Calculated properties

rev-vdW-DF2 run on CCCHC(CF)O adsorbed on the Al/Cu-terminated (101) surface of θ-CuAl2 finished: adsorbate C–F bond length = 1.39 Å